Computed values

PBEsol gives N substituting for O (6-fold site) in tetragonal Sr₂ZrTiO₆ in I4/m, #87 (1 in 18) a net spin moment of the cell of 1 μB and a largest spin moment on one atom of 0.500 μB.

PBEsol gives hexagonal FeSb in P6₃/mmc, #194 a net magnetic moment of 0.67 μB per atom.